Simulation summary

r²SCAN+rVV10 run on SnBi4S7 in P-3m1, P substituting for S (site 2 of 4), 1 in 21 finished: substitution energy = 1.65 eV
DFT-PBEsol run on ordered Si0.5Sn0.5 in I-4, silicon-site arsenic (next to 4 Si), 1 in every 15 substituted finished: substitution energy = 0.68 eV
DFT-PBEsol run on AlGaMgO4 in C2/m, gallium-site germanium, 1 in every 6 substituted (remark: doubtful: the cell isn't fully relaxed) finished: substitution energy = 2.66 eV
LAK run on ordered Sn0.375Ge0.625 in Cm, tin-site antimony (site 3 of 3), 1 in every 12 substituted (remark: doubtful: it includes the strain energy of another functional's geometry) finished: substitution energy = 0.41 eV
GAM run on Sn2Ag6Sr in P4/mmm, silver-site copper (14-fold site), 1 in every 24 substituted (remark: doubtful: it includes the strain energy of another functional's geometry) finished: substitution energy = 0.25 eV
rVV10 run on W3NbSe7Te in P3m1, selenium-site iodine (site 4 of 7), 1 in every 21 substituted finished: substitution energy = 0.01 eV
DFT-PBEsol run on BaTeSe2 in P4mm, barium-site rubidium, 1 in every 8 substituted finished: substitution energy = 2.08 eV
DFT-PBEsol run on AlTi2C in R3m, titanium-site zirconium (site 1 of 2), 1 in every 14 substituted finished: substitution energy = 0.42 eV
DFT-r2SCAN run on VPd3 in Pm-3m, Mg substituting for Pd, 1 in 24 (remark: doubtful) finished: substitution energy = -0.46 eV
DFT (LDA) run on Nb5TaC6 in R32, carbon-site sulfur (site 3 of 3), 1 in every 12 substituted (remark: doubtful: it includes the strain energy of another functional's geometry) finished: substitution energy = 0.19 eV
r²SCAN+rVV10 run on delafossite CuYO2 in R-3m, copper-site manganese, 1 in every 7 substituted finished: substitution energy = -0.51 eV
BEEF-vdW run on Ge6Si5C3 in Cm, carbon-site boron (next to 4 Ge), 1 in every 6 substituted (remark: doubtful: it includes the strain energy of another functional's geometry) finished: substitution energy = -1.03 eV